We ran LDA on ordered W₀.₅Mo₀.₅N (P6₃/mmc, hexagonal) and found that its atomic volume is 9.8 A^3/atom.